{"compound": "amorphous C60B18N17Si5 at 3.450 g/cm³", "method": "r²SCAN+rVV10", "remark": "a learned potential made the glass", "modulus of elasticity [GPa]": 707, "CN_avg": 3.89, "mean bond length [angstrom]": 1.561, "energy of formation from the elements [eV per atom]": 0.246, "mean normal stress (positive in compression) [GPa]": 32}
{"compound": "BC glass (atomic ratio B:C = 19:81, mass density 2.933 g cm⁻³)", "method": "r²SCAN+rVV10", "remark": "a learned potential made the glass", "modulus of elasticity [GPa]": 590, "CN_avg": 3.81, "mean bond length [angstrom]": 1.560, "energy of formation from the elements [eV per atom]": 0.534, "mean normal stress (positive in compression) [GPa]": 5.4}
{"compound": "SiBN:H glass (20 at.% Si, 15 at.% B, 30 at.% N and 35 at.% H, mass density 1.552 g cm⁻³)", "method": "r²SCAN+rVV10", "remark": "a learned potential made the glass", "modulus of elasticity [GPa]": 44.1, "mean bond length [angstrom]": 1.627, "energy of formation from the elements [eV per atom]": -0.626, "mean normal stress (positive in compression) [GPa]": -0.97}
{"compound": "SiC:H glass (17 at.% Si, 54 at.% C and 29 at.% H, mass density 1.859 g cm⁻³)", "method": "r²SCAN+rVV10", "remark": "a learned potential made the glass", "modulus of elasticity [GPa]": 101, "CN_avg": 3.44, "mean bond length [angstrom]": 1.709, "energy of formation from the elements [eV per atom]": 0.221, "mean normal stress (positive in compression) [GPa]": 0.72}
{"compound": "amorphous C60B18N17H5 at 2.844 g/cm³", "method": "r²SCAN+rVV10", "remark": "a learned potential made the glass", "modulus of elasticity [GPa]": 443, "CN_avg": 3.42, "mean bond length [angstrom]": 1.493, "energy of formation from the elements [eV per atom]": 0.214, "mean normal stress (positive in compression) [GPa]": 16}
{"compound": "SiB₀.₇₁₄C₁.₅N₀.₃₅₇ glass (mass density 2.914 g cm⁻³)", "method": "r²SCAN+rVV10", "remark": "a learned potential made the glass", "modulus of elasticity [GPa]": 317, "mean bond length [angstrom]": 1.749, "energy of formation from the elements [eV per atom]": 0.0504, "mean normal stress (positive in compression) [GPa]": 4.2}
{"compound": "SiBN:H glass (16 at.% Si, 18 at.% B, 18 at.% N and 48 at.% H, mass density 2.170 g cm⁻³)", "method": "r²SCAN+rVV10", "remark": "a learned potential made the glass", "modulus of elasticity [GPa]": 130, "mean bond length [angstrom]": 1.714, "energy of formation from the elements [eV per atom]": -0.256, "mean normal stress (positive in compression) [GPa]": 12}
{"compound": "SiC₄.₃₃₃N₁.₃₃₃ glass (mass density 2.820 g cm⁻³)", "method": "r²SCAN+rVV10", "remark": "a learned potential made the glass", "modulus of elasticity [GPa]": 295, "CN_avg": 3.31, "mean bond length [angstrom]": 1.562, "energy of formation from the elements [eV per atom]": 0.172, "mean normal stress (positive in compression) [GPa]": 9.7}
{"compound": "SiC₂.₂₁₄N₀.₃₅₇ glass (mass density 3.056 g cm⁻³)", "method": "r²SCAN+rVV10", "remark": "a learned potential made the glass", "modulus of elasticity [GPa]": 343, "CN_avg": 3.66, "mean bond length [angstrom]": 1.717, "energy of formation from the elements [eV per atom]": 0.257, "mean normal stress (positive in compression) [GPa]": 7.7}
{"compound": "amorphous C71H29 at 2.306 g/cm³", "method": "r²SCAN+rVV10", "remark": "a learned potential made the glass", "modulus of elasticity [GPa]": 294, "CN_avg": 3.40, "mean bond length [angstrom]": 1.474, "energy of formation from the elements [eV per atom]": 0.287, "mean normal stress (positive in compression) [GPa]": 11}
{"compound": "B₃N₂ glass (mass density 2.518 g cm⁻³)", "method": "r²SCAN+rVV10", "remark": "a learned potential made the glass", "modulus of elasticity [GPa]": 304, "CN_avg": 3.60, "mean bond length [angstrom]": 1.552, "energy of formation from the elements [eV per atom]": -0.660, "mean normal stress (positive in compression) [GPa]": 2.5}
{"compound": "SiC₂.₁₆₇N₀.₁₆₇ glass (mass density 2.896 g cm⁻³)", "method": "r²SCAN+rVV10", "remark": "a learned potential made the glass", "modulus of elasticity [GPa]": 309, "CN_avg": 3.66, "mean bond length [angstrom]": 1.754, "energy of formation from the elements [eV per atom]": 0.380, "mean normal stress (positive in compression) [GPa]": 2.3}
{"compound": "SiC₀.₀₉₆N₀.₂₇₄ glass (mass density 2.512 g cm⁻³)", "method": "r²SCAN+rVV10", "remark": "a learned potential made the glass", "modulus of elasticity [GPa]": 149, "mean bond length [angstrom]": 2.112, "energy of formation from the elements [eV per atom]": -0.130, "mean normal stress (positive in compression) [GPa]": -1.9}
{"compound": "amorphous C95Si5 at 3.218 g/cm³", "method": "r²SCAN+rVV10", "remark": "a learned potential made the glass", "modulus of elasticity [GPa]": 702, "CN_avg": 3.86, "mean bond length [angstrom]": 1.583, "energy of formation from the elements [eV per atom]": 0.612, "mean normal stress (positive in compression) [GPa]": 6.7}
{"compound": "SiCN:H glass (52 at.% Si, 11 at.% C, 27 at.% N and 10 at.% H, mass density 2.604 g cm⁻³)", "method": "r²SCAN+rVV10", "remark": "a learned potential made the glass", "modulus of elasticity [GPa]": 181, "mean bond length [angstrom]": 1.938, "energy of formation from the elements [eV per atom]": -0.369, "mean normal stress (positive in compression) [GPa]": -2.6}
{"compound": "BC glass (atomic ratio B:C = 35:65, mass density 2.583 g cm⁻³)", "method": "r²SCAN+rVV10", "remark": "a learned potential made the glass", "modulus of elasticity [GPa]": 382, "CN_avg": 3.72, "mean bond length [angstrom]": 1.578, "energy of formation from the elements [eV per atom]": 0.463, "mean normal stress (positive in compression) [GPa]": 3.2}